formula; space group; method; remark; result
SnGeSb2Te5; R3m; HSE03; -; computed Eg (direct) 0.214 eV
TaAs; P-62m; PET-MAD-S 1.6 (machine-learned potential); -; K0 125 GPa
intermetallic AlRhCo2; R-3m; RPBE; doubtful: it includes the strain energy of another functional's geometry; E_f -0.03 eV atom⁻¹
NaS; Pm-3m; revPBE; doubtful: it includes the strain energy of another functional's geometry; energy difference ΔE with respect to the P-62m phase 399.8 meV/atom